Computed values

1. ordered Mg0.25Zn0.75O [I-42m], Ni_Zn (site 1 of 2), site fraction 1/12: GGA-PBEsol M_tot per cell 2.074 Bohr magnetons, max. atomic spin moment m_s 1.477 Bohr magnetons
2. Ni2HfSi2 [I4/mmm], Ga_Si, site fraction 1/10: r²SCAN+rVV10 substitution energy E_sub 0.9 eV
3. Mg2ZnSTe2 [P3m1], (11-20) surface, 4.3 Å film: HSE06@PBE IP 6.3 eV
4. (11-20)-oriented TaAgO3 surface [R-3c], film thickness 5.5 Å: GGA-PBEsol EA 3.4 eV
5. (10-10)-oriented 2H-Si0.5Ge0.5 surface, 16.9 Å thick hydrogen-passivated film: GGA-PBEsol EA 3.7 eV
6. Mo4S3Se2Te3 [P3m1]: PBE+D3(BJ) unit cell dimension a 3.302 Å, c lattice constant 25.65 Å
7. Mg2SnO4 [Pbam]: GGA-PBE theoretical smallest direct gap 2.878 eV
8. HfSnO4 [Cmmm]: PBE0@PBE theoretical electronic band gap 4.6 eV